Calculated properties

Formula & System & Functional & Lowest optical phonon frequency at Γ (imaginary shown as negative) [1/cm] \\
\hline
beta1-Cu$_3$Al & +2% [001] uniaxial strain, lateral dimensions fixed & DFT (PBEsol) & 152.1 \\